Simulation summary

## Ni3PtSb4Sr2 (#115)
DFT-r2SCAN results
atomic volume: 21 Å³/atom

## NbNiO4 (#109)
DFT-HSE06 results
calculated lowest direct bandgap: 2.15 eV

## CsCuGaF6 (Imma)
r2SCAN+U results
electric field gradient Vzz at Cs: 3.54 ×10²¹ V/m²
asymmetry parameter of the electric field gradient at Cs: 0.27
magnitude of the Cs quadrupole coupling constant: 0.294 MHz
highest nuclear quadrupole resonance frequency of cesium: 0.062 MHz
electric field gradient Vzz at Cu: 29.6 ×10²¹ V/m²
asymmetry parameter of the electric field gradient at Cu: 0.04

## Zn3(AsO4)2 (P21/c)
DFT-HSE06 results
calculated lowest direct bandgap: 4.54 eV
calculated Eg^SOC: 4.38 eV